crystal	space group	functional	remark	magnetization M [Bohr magnetons per atom]
Ce2SeF4	R-3m	r2SCAN	the magnetic order is undecided	0.00
PaAcRa2O6	C2/m	r2SCAN	-	0.00
NaCl-type scandium monocarbide	-	r2SCAN	-	0.00
CdPdF6	R-3	r2SCAN	-	0.00
W2KO6	P4/mmm	r2SCAN	-	0.00
RuP4	C2221	PBE	-	0.00
UAuTe	P4/nmm	PBE	-	0.95
Pd5Cl14	C2/m	r2SCAN	-	0.00
CoFe3W2	P63/mmc	PBEsol	-	0.52
YbCrO3	Pnma	r²SCAN+U	-	0.00
CoO3H3	P1	r²SCAN+U+rVV10	-	0.00
Na2GdBiTe4	Cccm	r²SCAN+rVV10	-	0.00
BaAg2SiS4	I-42m	r²SCAN+rVV10	-	0.00
Rb2PdI3Cl	Amm2	r²SCAN+rVV10	-	0.00
InAu3	Pm-3m	r2SCAN	-	0.00
Gd2ONF	P-3m1	r2SCAN	-	0.00